DFT results

crystal, space group, case, functional, surface energy [J/m²]
Nb4VSn2, #166, "(0001) surface plane, 13.1 Å thick layer", SevenNet-0 (machine-learned potential), 2.1
Cu2HfS3, #11, "(010) surface plane, 3.6 Å thick layer", SevenNet-l3i5 (machine-learned potential), 0.2